r2SCAN+rVV10 predicts that the (11-20) surface of PbCdSnS3 (space group P3m1) (8.1 Å film) has a surface formation energy of 0.39 J/m^2.
PET-OMat-S (machine-learned potential) predicts that the (1 0 0) surface of Sr2MnO3Cl (space group P4/nmm, no. 129) (9.6-Å-thick slab) has a surface formation energy of 0.74 J/m^2.
SevenNet-0 (machine-learned potential) gives the (10-10) surface of Ti3Mo3Al2 (space group R32) (6.1 Å film) a surface formation energy of 2.15 J/m^2.
HSE06 gives the (1 1 0) surface of Co4PdNi (space group Amm2, no. 38) (4.3-Å-thick slab) (remark: doubtful: it includes the strain energy of another functional's geometry) a surface formation energy of 1.41 J/m^2.
r2SCAN predicts that the (10-11) surface of Fe8Al3 (space group R-3m) (6.9 Å film) (remark: doubtful: it includes the strain energy of another functional's geometry) has a surface formation energy of 2.33 J/m^2.
r2SCAN predicts that the (0 1 0) surface of ordered Cd0.75Hg0.25Se0.25Te0.75 (space group Cm, no. 8) (11.3-Å-thick slab) has a surface formation energy of 0.24 J/m^2.
PBEsol predicts that the (1 0 0) surface of UBiTe (space group P4/nmm, no. 129) (4.3-Å-thick slab) has a surface formation energy of 0.70 J/m^2.
vdW-DF3-opt1 gives the (1 0 0) surface of CuBiS2 (space group Fdd2, no. 43) (3.8-Å-thick slab) (remark: doubtful: it includes the strain energy of another functional's geometry) a surface formation energy of 0.29 J/m^2.
N12 gives the (100) surface of BaCaTe4 (space group P4/nbm) (13.8 Å film) (remark: doubtful: it includes the strain energy of another functional's geometry) a surface formation energy of 0.35 J/m^2.
HISS+SOC predicts that the (1 0 0) surface of CsGaH4 (space group Pnma, no. 62) (14.8-Å-thick slab) (remark: doubtful: it includes the strain energy of another functional's geometry) has a surface formation energy of 0.13 J/m^2.
HSE06 gives the (11-20) surface of ordered Ba0.5Ca0.5ZnSn (space group P-3m1, no. 164) (9.3-Å-thick slab) (remark: doubtful: it includes the strain energy of another functional's geometry) a surface formation energy of 0.64 J/m^2.
LDA predicts that the (1 0 0) surface of Pb2OF2 (space group P42/nmc, no. 137) (12.3-Å-thick slab) (remark: doubtful: it includes the strain energy of another functional's geometry) has a surface formation energy of 0.43 J/m^2.
r2SCAN predicts that the (1 1 0) surface of La2ScAg (space group P4mm, no. 99) (15.1-Å-thick slab) has a surface formation energy of 0.79 J/m^2.
PBEsol predicts that the (1 0 0) surface of orthorhombic LaTiO3 (8.4-Å-thick slab) (remark: doubtful: this method may have relaxed the cell to another structure than the given one) has a surface formation energy of 1.26 J/m^2.
BEEF-vdW predicts that the (100) surface of Cu8In (space group I4/mmm) (7.8 Å film) (remark: doubtful: it includes the strain energy of another functional's geometry) has a surface formation energy of 1.35 J/m^2.
r2SCAN+rVV10 gives the (10-11) surface of Pd2Ni3 (space group R-3m, no. 166) (9.0-Å-thick slab) (remark: doubtful: it includes the strain energy of another functional's geometry) a surface formation energy of 2.15 J/m^2.
rev-vdW-DF2 predicts that the (100) surface of RbAuSeS2 (space group C2/c) (12.1 Å film) (remark: doubtful: it includes the strain energy of another functional's geometry) has a surface formation energy of 0.23 J/m^2.
LDA gives the (1 0 0) surface of Sr2Sb (space group I4/mmm, no. 139) (7.4-Å-thick slab) (remark: doubtful: it includes the strain energy of another functional's geometry) a surface formation energy of 0.62 J/m^2.
r2SCAN predicts that the (1 1 0) surface of RhPt4 (space group I4/m, no. 87) (8.7-Å-thick slab) has a surface formation energy of 2.17 J/m^2.
rev-vdW-DF2 predicts that the (010) surface of Mg2LaPt (space group Cmcm) (15.5 Å film) (remark: doubtful: it includes the strain energy of another functional's geometry) has a surface formation energy of 0.99 J/m^2.
PET-OMAD-S (machine-learned potential) gives the (1 0 0) surface of HfCuGe2 (space group P4/nmm, no. 129) (9.4-Å-thick slab) a surface formation energy of 1.78 J/m^2.
EAM (force field) predicts that the (010) surface of WPt5 (space group Cmmm) (11.7 Å film) has a surface formation energy of 1.93 J/m^2.
PBEsol predicts that the (1 0 0) surface of Sc2S (space group P4/nmm, no. 129) (10.8-Å-thick slab) has a surface formation energy of 1.27 J/m^2.
EAM (force field) gives the (0001) surface of Ag6Al (space group R-3, no. 148) (9.3-Å-thick slab) a surface formation energy of 0.93 J/m^2.